crystal & case & method & Hf-N Wiberg bond order (bond to the leaving group) & intrinsic atomic orbital charge on the central Hf [e] & intrinsic atomic orbital charge on the leaving N [e] & Hf-O Wiberg bond order (new bond) \\
\hline
intermediate in the aqueous cleavage of the Hf-N bond of HfF3-NH2 (a cluster model of the oxidised surface of a nitride of Hf) by HF with H3O⁺ & 3 further explicit waters, etchant at 1 mol/L, its parts already together, a path on which the metal first binds the new group; at this point: with the bond whole and a new group other than water on the metal & ωB97M-V/SMD//B3LYP-D4 & 0.37 & 1.91 & -0.81 & 0.39 \\